Q: What does harmonic transition-state theory on RPBE//rev-vdW-DF2 give for the reaction Ru(tmm)* + O* → Ru* + CH2C(CH2)CH2O* on Ru(0001) (tmm: trimethylenemethane) (remark: the saddle is only one stage's, and another may be higher; a much lower path may exist; DFT didn't follow the whole path)?
A: The log10 k_fwd (s⁻¹ per site, unit coverages) at 200 °C is -7.1, the log10 k_fwd (s⁻¹ per site, unit coverages) at 300 °C is -3.5, the log10 k_fwd (s⁻¹ per site, unit coverages) at 400 °C is -1.0 and the log10 of the reverse rate coefficient in s⁻¹ per surface site at 300 °C, for unit coverages of the reacting species is 4.8.